| Crystal | Space group | Method | ρ_calc [g/cm³] | Atomisation energy per atom [eV atom⁻¹] |
|---|---|---|---|---|
| BaZnSe2 | Pnma | r2SCAN+rVV10 | 5.40 | 3.91 |